Simulation summary

Formula & Space group & System & Method & Result \\
\hline
calcite CaCO3 & R-3c & - & GW (G0W0@HSE06) & computed energy band gap 8.71 eV \\
rhombohedral Al4C3 & R-3m & -1.2% uniaxial strain along [11-20] & PBEsol & strain energy 1.497 meV/atom; uniaxial normal stress (compression negative) -3.477 GPa \\
intermetallic TaTiMo2 & Cmmm, #65 & - & r2SCAN & e-ph coupling constant 0.821; average distance an electron travels between collisions at 300 K 3.776 nm \\
intermetallic HfIrCu & Cmcm, #63 & - & vdW-DF3-opt1 & DOS within ~0.2 eV of E_F 0.555 states/eV per atom \\